First-principles data

We ran r2SCAN-L on Ta2Mo (space group P4/nmm) and found that its DOS within ~0.2 eV of E_F is 0.908 states/eV per atom. We ran r²SCAN on the (010) facet of GeNSr2Zn (space group P21/m) (5.6 Å film) and found that its DOS within ~0.2 eV of E_F is 0.277 states/eV per atom. When the (110) facet of GaYZr2 (space group Cmcm) (4.2 Å film) is calculated with GGA-PBEsol (remark: doubtful), the DOS within ~0.2 eV of E_F is 1.412 states/eV per atom. We ran BEEF-vdW on the (100) facet of Fe7Ga3 (space group C2/m) (12.7 Å film) and found that its DOS within ~0.2 eV of E_F is 0.655 states/eV per atom, its degree of spin polarisation around E_F is -50.84 % and its largest local magnetic moment (spin contribution) is 2.686 μB. When the (10-10) surface of Ca3IrAl3Si2 (space group P-62m) (5.9 Å film) is calculated with HISS+SOC, the DOS within ~0.2 eV of E_F is 0.764 states/eV per atom. When the (001) facet of CuPt (space group I41/amd) (9.5 Å film) is calculated with WC, the DOS within ~0.2 eV of E_F is 1.233 states/eV per atom. When the (101) facet of Al5CuRh4 (space group P4/mmm) (11.6 Å film) is calculated with GGA-PBEsol, the DOS within ~0.2 eV of E_F is 0.422 states/eV per atom. When the (010) facet of Mo5Sc (space group Cmmm) (9.6 Å film) is calculated with optPBE-vdW, the DOS within ~0.2 eV of E_F is 1.534 states/eV per atom. When the (100) surface of YPd2Sn2 (space group P4/nmm) (4.4 Å film) is calculated with HSE, the DOS within ~0.2 eV of E_F is 0.412 states/eV per atom. We ran HSE on the (010) surface of MnCu2Zn6 (space group C2/m) (7.6 Å film) (remark: not the ground state; doubtful) and found that its DOS within ~0.2 eV of E_F is 0.315 states/eV per atom and its degree of spin polarisation around E_F is -22.70 %. When corundum-type V2O3 (space group R-3c) is calculated with vdW-DF-cx, the DOS within ~0.2 eV of E_F is 0.682 states/eV per atom, the degree of spin polarisation around E_F is 56.79 % and the largest local magnetic moment (spin contribution) is 1.136 μB. Experiment gives V2O3 (R-3c) an ordered moment of 1.2 μB (for V). We ran DFT-LDA on Ag2Al2Ba (space group I4/mmm) and found that its DOS within ~0.2 eV of E_F is 0.575 states/eV per atom. We ran HSE on a (110) film of RhCo (about 9 Å thick ({100} on the underlying cubic axes), with Ni for the outermost Co) (remark: doubtful) and found that its DOS within ~0.2 eV of E_F is 0.377 states/eV per atom. We ran r²SCAN on the (11-20) facet of Ni4Pd3 (space group R3m) (5.2 Å film) and found that its DOS within ~0.2 eV of E_F is 0.668 states/eV per atom, its degree of spin polarisation around E_F is -55.01 % and its largest local magnetic moment (spin contribution) is 1.255 μB. We ran HSE on AuNiSn2 (space group Pmmn) and found that its DOS within ~0.2 eV of E_F is 0.346 states/eV per atom. We ran HSE on CuGa4Y5 (space group P4/mmm) and found that its DOS within ~0.2 eV of E_F is 0.481 states/eV per atom. When the (001) facet of ordered Mg1.5Zn4.5Al (space group Immm) (11.7 Å film) is calculated with HSE, the DOS within ~0.2 eV of E_F is 0.287 states/eV per atom. We ran GGA-PBEsol on the (110) facet of CoHfRuSc (space group F-43m) (4.4 Å film) and found that its DOS within ~0.2 eV of E_F is 0.724 states/eV per atom. We ran GGA-PBEsol on the (001) facet of ordered Cd0.8Hg0.2O (space group I4/m) (7.1 Å film) (remark: doubtful: the average over energy may be far from the value at the Fermi level itself, and can even change the other way) and found that its DOS within ~0.2 eV of E_F is 0.262 states/eV per atom. When the (100) facet of HgS2Sn (space group P-1) (3.7 Å film) is calculated with HISS, the DOS within ~0.2 eV of E_F is 0.151 states/eV per atom. When the (100) surface of Pt2PdNi6 (space group P42/mnm) (11.5 Å film) is calculated with GGA-PBEsol, the DOS within ~0.2 eV of E_F is 1.634 states/eV per atom, the degree of spin polarisation around E_F is -70.95 % and the largest local magnetic moment (spin contribution) is 0.861 μB. We ran r²SCAN on a (001) film of Pd2Te (about 12 Å thick, with Ag for the outermost Pd) and found that its DOS within ~0.2 eV of E_F is 0.510 states/eV per atom. We ran WC on the (110) facet of Ni2PtRu (space group P4/mmm) (11.2 Å film) and found that its DOS within ~0.2 eV of E_F is 1.342 states/eV per atom. We ran vdW-DF3-opt1 on Mo5V2 (space group C2/m) and found that its DOS within ~0.2 eV of E_F is 0.575 states/eV per atom.